Computed values

Ta on Zr's site beside an adatom of H in free-standing monolayer 1T-ZrS2 by HSE06 (remark: such sites, shapes and spins missed their lab check) → net magnetic moment from spin at q = +1 1 μ_B, nearest-neighbor distance of the Ta atom (to S) in the +1 charge state 2.41 angstrom, Bader charge of Ta for the defect in charge state +1 2.12 e, nearest-neighbor distance of the H atom (to S) in the +1 charge state 1.34 angstrom, height of the H atom above the outermost atomic plane (q = +1) 1.26 angstrom, Bader charge of H for the defect in charge state +1 0.08 e
dehydrogenation of HCOOH* to HCOO* by adsorbed N,N'-dimethylacetamidinate to form the adsorbed amidine on Cu(111), HMe-amd: N,N'-dimethylacetamidine, Me-amd: N,N'-dimethylacetamidinate by optB88-vdW//rev-vdW-DF2 (remark: the same calculation in rev-vdW-DF2 missed its lab check; the top lies below the separated reactants or products) → barrier height from the separately adsorbed reactants -0.04 eV
reaction Ir(EtCp)(cod)* → Ir(cod)* + (EtCp)* on Ir(111) precovered with 3.7 NH per nm², 1.61 nm² cell, cod: 1,5-cyclooctadiene by optB88-vdW//rev-vdW-DF2 (remark: the same calculation in rev-vdW-DF2 missed its lab check on clean surfaces' barriers; the search may have missed a lower arrangement of the layer; the saddle is mainly another motion than the bond's breaking; it binds differently on the clean surface; the clean surface's value is doubtful) → E_TS(covered) − E_TS(clean), both relative to the gas phase 0.60 eV
trivalent germanium center back-bonded to three silicon atoms near the SiO₂/Si₀.₇₅Ge₀.₂₅(001) interface (relaxed Si₀.₇₅Ge₀.₂₅), 0.6 Å into the Si0.75Ge0.25 from interface 2 by r2SCAN (remark: one site in one model; one charge is only metastable; the same calculation in HSE06 failed its lab check on Si and SiC) → (+1/0) charge transition level above the VBM of Si₀.₇₅Ge₀.₂₅ -0.61 eV
amorphous InZnO_x (In/Zn = 1/1), O atom (of a hydroxyl; neighbours In at 2.15 Å (which has 6 O), In at 2.23 Å (5 O), In at 2.43 Å (5 O); H at 0.976 Å; 0.98 Å from the defect) at interstitial H (charge -1; as a hydroxyl; nearest metals In at 2.6 Å, In at 2.6 Å, Zn at 2.7 Å, In at 2.7 Å and Zn at 2.7 Å) by r2SCAN (remark: such values missed their lab check; a learned potential made the glass; the structure isn't a minimum in HSE06; it may ionize in a larger cell; metals trap two of the electrons, and in HSE06 such forms are almost never as stable as charge +1; includes a lasting rearrangement of the glass) → C_Q(¹⁷O) -5.63 MHz, EFG asymmetry parameter η 0.52
SiO2 on Si(001) (model 3), Si atom (bonded to 4 O at 1.60 to 1.65 Å; 4.8 Å from the defect's centre; 3.0 Å into the amorphous SiO2 from the interface) at interstitial H (charge +1; 4.8 Å into the amorphous SiO2 from the interface) in a stack by r2SCAN ΔSCF on HSE06 geometries (remark: atoms' shifts narrowly missed their lab check; one small model of the interface; the frozen core made Si's shifts 12% too large in test molecules; includes this model's interface dipole) → ΔE_B(Si 2p) referenced to the mean E_B inside the Si without the defect 4.66 eV
interstitial F at the Σ9 (221)[1-10] symmetric tilt grain boundary in fluorite CoSi2, 2.36 solute atoms per nm² by r2SCAN (remark: the solute changed the boundary's structure) → shortest F-Si contact 1.67 angstrom, shortest F-Co contact 2.16 angstrom, Bader charge q_B of the F impurity -0.92 e, normal expansion relative to the clean grain boundary 0.14 angstrom
Ni₂Al₃ (P-3m1), substitutional Cl on the Al site, Al(2d) site by LAK + defect scattering theory (remark: not checked against measurements) → isotropic average of the dilute-limit defect resistivity per at.% 29.9 μΩ cm per at.%
monoclinic zirconia, Al replacing Zr (Al_Zr), charge +1, spin 1, about C1 symmetry, nucleus: O with 1 Al at 1.98 Å and 3 Zr at 2.20 to 2.64 Å, 3.05 Å from the atom with the most spin by DD-PBE0 on HSE06 geometries (remark: a lower, rearranged state exists) → isotropic ¹⁷O hyperfine constant A_iso -7.10 MHz, ¹⁷O dipolar hyperfine coupling T (A∥ = a_iso + 2T) -7.43 MHz, C_Q(¹⁷O) -1.83 MHz, site spin magnetisation (Voronoi-cell integration) 0.090 electrons
m-hafnium oxide, Hf interstitial (Hfᵢ), charge +1, spin 1/2, about C1 symmetry, nucleus: O with 4 Hf at 2.11 to 2.23 Å, 2.14 Å from the atom with the most spin by DD-PBE0 on HSE06 geometries → isotropic ¹⁷O hyperfine constant A_iso -0.08 MHz, ¹⁷O dipolar hyperfine coupling T (A∥ = a_iso + 2T) -4.35 MHz, C_Q(¹⁷O) 1.25 MHz, site spin magnetisation (Voronoi-cell integration) 0.052 electrons
LuNi4P2 (P42/mnm), r2SCAN structure by HSE06 → a-axis ρ₀λ figure of merit in the constant-mean-free-path approximation 14.5 ×10⁻¹⁶ Ω m², product of bulk resistivity and electron mean free path for current along c, with constant mean free path 17.2 ×10⁻¹⁶ Ω m², constant-mean-free-path ρλ (harmonic mean over the three principal axes) 15.3 ×10⁻¹⁶ Ω m²
amorphous InGaZnO_x (In/Ga/Zn molar ratio 2/2/1), H atom (of a hydroxyl; nearest O at 0.990 and 1.69 Å; its O has Ga at 1.97 Å (which has 5 O), Ga at 1.99 Å (5 O), Zn at 2.37 Å (5 O)) at interstitial H (charge +1; as a hydroxyl; nearest metals Ga at 2.3 Å, Ga at 2.5 Å, Ga at 2.5 Å, In at 2.6 Å and Zn at 3.0 Å) by r2SCAN (remark: such values missed their lab check, which had only other elements; a learned potential made the glass) → quadrupolar coupling C_Q(²H) 0.212 MHz, EFG asymmetry parameter η 0.03
rutile germanium dioxide (#136), pair made of Al replacing Ge and interstitial H (Al_Ge–Hᵢ), charge 0, atom: O with 1 H at 0.99 Å, 1 Al at 1.99 Å and 2 Ge at 1.99 to 2.03 Å, 1.0 Å from the defect by r2SCAN ΔSCF (remark: such values missed their lab check) → O 1s core-level binding energy shift from the defect-free crystal 1.77 eV, initial-state O 1s binding-energy shift with respect to the pristine crystal 1.32 eV, final-state term of the O 1s CLS (referenced to the defect-free bulk) 0.45 eV
HfZrO4 (Pc), Mg on Hf's site, an ordered alloy, in its lowest form at each charge by HSE06 (remark: not checked against measurements) → (1−/2−) thermodynamic transition level above the valence band edge 1.09 eV, pressure coefficient of ε(-1/-2) − E_V 6 meV/GPa, linear pressure coefficient of E_CBM − ε(-1/-2) 5 meV/GPa
silicon-doped ZrO₂ in the polar Pca2_1 phase, Si on 6.25% of cation sites, (111) film at -1% biaxial strain, one quasi-random Zr30Si2O64 cell, single domain, axis 1 the long one and 3 along the polarization as counted from fluorite by PBEsol (remark: not checked against measurements) → C11 310 GPa, C22 349 GPa, C33 360 GPa, C23 121 GPa, C13 104 GPa, C12 119 GPa
3C-SiC (F-43m), Nb on C's site, charge +1, Nb relaxed off the site by HSE06 (partly with r2SCAN force constants) + T-matrix (remark: not checked against measurements; the defect's scattering is probably a little low; a weak resonance can come from the cell's size; from a small supercell, whose images affect the defect strongly) → resonant frequency of phonon–defect scattering 4.2 THz
atomic F adsorbed on bare tetragonal SrTiO3(001), TiO2-ended, coverage 0.83 per nm² by r2SCAN+rVV10 (remark: not checked against measurements; a self-trapped state could be lower; the gap nearly closes, so it's sensitive to the cell and method; the real surface's reconstruction is left out) → adsorption energy (negative if bound) -3.45 eV, ΔE_ads relative to ½ F₂(g) -2.58 eV
amorphous InGaO_x (In/Ga = 1/5), O atom (neighbours Ga at 1.89 Å (which has 3 O), Ga at 1.91 Å (4 O), Ga at 2.04 Å (5 O); 2.72 Å from the defect) at an O vacancy holding one H (charge 0; as H on metal; the missing O was bonded to 3 Ga; nearest metals Ga at 1.8 Å, Ga at 2.0 Å, Ga at 2.7 Å, Ga at 3.1 Å and Ga at 3.4 Å) by HSE06 on r2SCAN geometries (remark: a learned potential made the glass; this form is never the stable one in HSE06) → s-orbital spin population in the atom's PAW sphere 0.011 electrons, p spin population ρ_p inside the atom's PAW sphere 0.057 electrons
amorphous InGaZnO4 of low density (5.24 g/cm³), O atom (neighbours Ga at 1.81 Å (which has 4 O), Zn at 1.89 Å (3 O), In at 2.08 Å (5 O)), defect-free, quenched sample 4 by r2SCAN ΔSCF (remark: not checked against measurements; a learned potential made the glass) → O 1s core-level shift (CLS) from the mean O binding energy in the pristine film 0.63 eV
clean Si(001)-(2×1) with one Ge atom in the nearest equivalent top-layer site not bonded to the reaction site, reaction Si2H6(g) → Si2H5* + H* (dissociative adsorption) at the two atoms of one dimer (bare Si and bare Si), 2.36 nm² cell by r2SCAN+rVV10 (remark: this method missed its lab check on barriers) → activation energy from the adsorbed state 0.20 eV, saddle-point energy relative to the separated reactants -0.43 eV, activation energy of the reverse reaction 2.08 eV, overall barrier height, largest energy difference between any state and a later, higher one 0.20 eV
orthorhombic nickel monosilicide (#62), B diffusing interstitially by r2SCAN+rVV10 on rescaled r2SCAN geometries (remark: not checked against measurements; a lower path may have been missed) → E_m (3D diffusion, without ZPE) 1.54 eV, migration energy E_m for three-dimensional diffusion including r2SCAN ZPE 1.55 eV
bare Co(0001) versus amorphous Si₃N₄ with 4.3 NH₂ and 4.3 NH per nm², initial uptake of MoF6 with no inhibitor, precursor at 10 Pa by transition-state theory on r2SCAN+rVV10 (no better than guessing on published processes) (remark: this method missed its lab check on sticking probabilities; first steps on ideal surfaces, not a film's selectivity; one patch of a glass that a learned potential made; the limits are for a further step that takes 1 s or no time; the slab has a lower form; this approach missed its lab check on selectivity; uptake on Co(0001) may be too high) → lower bound on log10 of the ratio of uptake rates, Co(0001) to Si₃N₄, at 550 °C -1.2, upper limit of the log10 uptake-rate ratio Co(0001)/Si₃N₄ at 550 °C 1.7
reaction Cu(hfac)(vtms)* → Cu(hfac)* + vtms* on Al-terminated θ-CuAl2(001) precovered with 15.9 Al per nm², 1.83 nm² cell, hfac: hexafluoroacetylacetonate, vtms: vinyltrimethylsilane, SiC5H12 by harmonic transition-state theory on RPBE//rev-vdW-DF2 (remark: the surface itself rearranges; only an estimate, as no saddle converged; may be too fast, as any rise to the separated fragments isn't counted; further bonds break past the saddle) → log10 of the reaction probability per gas-surface collision at 300 °C -3.0
loss of one H atom from adsorbed AlH₃Br to the surface, forming AlH₂Br* and H*, on Al-terminated Al₃Ti(110) by optB88-vdW//rev-vdW-DF2 (remark: the same calculation in rev-vdW-DF2 missed its lab check) → activation energy from the adsorbed reactant 0.11 eV